Si: silicon with 4 H added, structure 7be856 was studied in r2SCAN, where its net change in energy since the start equals -0.16 eV.